First-principles data

Q: What does PBEsol+DMFT give for CuSiF6 [#2]?
A: The largest lasting moment of a d shell in the paramagnet is 0.971 μB and the largest instantaneous moment of a d shell is 0.986 μB.

Task: estimate the r²SCAN+SOC result for the (10-10) surface of Hf5MoN6 [P-62m] (9.2 Å film) (remark: doubtful: it includes the strain energy of another functional's geometry).
Answer: surface energy 2.65 J/m²

Task: estimate the DFT-PBEsol result for Al2Ga2S2TeSe3 [#1].
Answer: hole mass (harmonic mean over directions) 0.440 m_e, shear modulus (Hill average) 20.16 GPa, Young's modulus (Hill average) 49.75 GPa, highest zone-centre vibration of the computed cell 466.4 cm⁻¹, energy of mixing from GaAlSSe2 and GaAlSTe2 in the Cc structure 2.410 meV/atom and Poisson's ratio (Hill average) 0.234

Q: What does HISS give for VNbO5(010) surface [#11] (t_film = 3.7 Å)?
A: The ionization energy is 8.79 eV.

Task: estimate the PET-MAD-S 1.6 (machine-learned potential) result for Nb2MoWSe8 [Pm] (remark: doubtful: it includes the strain energy of another functional's geometry).
Answer: energy of mixing from NbMoSe4 and NbWSe4 in the R3m structure -0.618 meV/atom

Q: What does GAM give for Co7FeNb8Si8 [#42] (two solute atoms near each other) (remark: doubtful: it includes the strain energy of another functional's geometry)?
A: The interaction energy of the pair (negative for attraction) is -0.036 eV.

Task: estimate the DFT-PBEsol result for In2Mg6N [#225] (remark: without LO-TO splitting).
Answer: highest zone-center phonon 428 cm⁻¹

Task: estimate the DFT (r2SCAN) result for B incorporated on the C sublattice (site 1 of 4) in Si8C7Ge [#38] (substituted fraction x = 1/14).
Answer: lattice constant a 6.395 Å, lattice constant b 6.382 Å, lattice constant c 9.067 Å, mean distance from the doped site to its 4 nearest neighbours 1.964 Å and change in volume per atom 1.116 %

Q: What does rVV10 give for Ru3Nb [#194] (remark: doubtful: it includes the strain energy of another functional's geometry)?
A: The formation energy is -0.08 eV per atom.

Task: estimate the hybrid DFT (HSE06) result for In3B2PAs4(100) surface [#44] (t_film = 3.8 Å).
Answer: electron affinity 3.71 eV

Task: estimate the DFT-PBEsol result for InTi4MgN2 [#187].
Answer: formation energy -1.13 eV per atom

Task: estimate the DFT-PBEsol result for W6V5Ti(001) surface [#71] (t_film = 19.5 Å).
Answer: work function 4.91 eV

Q: What does DFT-PBEsol give for Al incorporated on the Ga sublattice (12-fold site) in Ga6Cu4Y [#187] (substituted fraction x = 1/18)?
A: The substitution energy is -0.09 eV.

Task: estimate the hybrid DFT (HSE06) result for Pb substituting for In (site 1 of 2) in In3AlAs4 [Amm2] (1 in 12) (remark: doubtful: it includes the strain energy of another functional's geometry).
Answer: substitution energy 1.52 eV

Q: What does PET-OMat-S (machine-learned potential) give for neutral antisite Se on the Sb sublattice in a sheet of Bi4Sb2SeTe8 (30-atom supercell, referenced to the pure elements)?
A: The formation energy is 1.18 eV.

Q: What does SCAN give for Bi4RuMn [#10]?
A: The magnetic moment is 0.62 μB per atom.

Task: estimate the DFT-PBEsol result for AlIn4P3Sb2 [#119].
Answer: volume 27.8 Å³ per atom

Q: What does DFT-PBEsol give for Ni3Pd3Co [#44]?
A: The density of states within about 0.2 eV of the Fermi level is 1.274 states/eV per atom, the spin polarisation near the Fermi level is -75.07 %, the shear modulus (Hill average) is 84.26 GPa, the Young's modulus (Hill average) is 223.4 GPa, the largest spin moment on one atom is 1.952 μB and the Poisson's ratio (Hill average) is 0.325.

Task: estimate the r²SCAN+D3(BJ)-ATM result for In3Mg2Ca3(010) surface [#71] (t_film = 7.4 Å) (remark: doubtful: it includes the strain energy of another functional's geometry).
Answer: surface energy 0.77 J/m²

Q: What does SevenNet-l3i5 (machine-learned potential) give for MgCa2BaSe4 [#63]?
A: The shear modulus (Hill average) is 13.85 GPa, the Young's modulus (Hill average) is 37.43 GPa and the Poisson's ratio (Hill average) is 0.351.

Q: What does DFT-PBEsol give for a 2D sheet of InS (remark: doubtful)?
A: The hole mass (harmonic mean over directions) is 3.886 m_e.

Task: estimate the rVV10 result for I substituting for S (site 2 of 5) in Hf4ZrS5Se5 [P3m1] (1 in 15).
Answer: substitution energy 0.84 eV

Q: What does PET-OMat-S (machine-learned potential) give for the neutral In vacancy in InMg7 [#12] (supercell size: 32 atoms, chemical potential limit: In-rich)?
A: The formation energy is 1.09 eV.

Q: What does hybrid DFT (HSE06) give for the (001) surface of Mg3SSe2 [Immm] (11.4 Å film)?
A: The surface energy is 0.69 J/m².

Task: estimate the hybrid DFT (HSE06) result for a 2D sheet of Sc2STe2 [#8] (2-layer stack).
Answer: calculated smallest direct gap 0.671 eV

Q: What does DFT (LDA) give for the (010) surface of Ba2SrIn2As4 [C2/m] (6.5 Å film)?
A: The electron affinity is 2.95 eV.

Task: estimate the SG4 result for the (110) surface of Ta2MoCo [P4/mmm] (6.7 Å film).
Answer: density of states within about 0.2 eV of the Fermi level 0.979 states/eV per atom

Task: estimate the hybrid DFT (HSE06) result for Hg incorporated on the Zn sublattice (site 4 of 4) in Zn7Ir3 [#2] (substituted fraction x = 1/21).
Answer: density of states within about 0.4 eV of the Fermi level 0.211 states/eV per atom

Task: estimate the DFT (r2SCAN) result for Ag incorporated on the In sublattice in In2Au [#225] (with 12.5% silver).
Answer: lattice constant a 6.528 Å, mean distance from the doped site to its 4 nearest neighbours 2.850 Å and change in volume per atom -1.682 %

Task: estimate the r²SCAN+rVV10 result for O substituting for N in Mo3Ni2N [P4132] (1 in 4).
Answer: substitution energy -0.84 eV

Q: What does DFT-PBEsol give for a neutral Pd vacancy (site 4 of 4) in La2ZrPd9 [P4/mmm] (24-atom cell, from the pure elements)?
A: The formation energy is 1.89 eV.

Task: estimate the hybrid DFT (HSE06) result for neutral antisite K on the Cs sublattice in KCsO [#12] (36-atom supercell, referenced to the pure elements) (remark: doubtful: it includes the strain energy of another functional's geometry).
Answer: formation energy 0.00 eV